- Hf3SnSe7Te in P3m1, +1.6% biaxial strain in the (0001) plane: r²SCAN+rVV10 average volume per atom 27 Å³ per atom
- C2H14F4O5SZr in P-1: HSE06+D3(BJ) (remark: doubtful: it includes the strain energy of another functional's geometry) formation enthalpy -1.3 eV/atom
- LiLaNiSi in F-43m: DFT (LDA) hole effective mass (harmonic mean over directions) 1.004 m_0
- austenitic Ni2MnGa: WC calculated E_gap 0.0 eV [measured: Ni2MnGa (phase not stated): band gap = 0 eV (metallic, no gap)]